Simulation summary

TASK gives O vacancy with added F near the amorphous SiO2/amorphous InGaZnO4 interface (z = 0.1 Å into amorphous SiO2, with z = 0 at interface 2) (remark: one site in one model; one charge is only metastable; the glass itself may hold the carrier; the same calculation in HSE06 missed its lab check) an ε(+1/0) − E_VBM, a-InGaZnO4 of 2.61 eV.
TASK predicts that interstitial O near the interface of amorphous Al2O3 on amorphous InGaZnO4 (0.5 Å into the amorphous InGaZnO4 from interface 2, bonded to 1 O + 1 Zn at charge +2, bonded to 1 Al + 2 In + 1 Zn at charge -2) (remark: one site in one model; one charge is only metastable; the glass itself may hold the carrier; not converged with the cell's size; the same calculation in HSE06 missed its lab check) has an ε(+2/+1) − E_VBM, a-InGaZnO4 of -0.79 eV.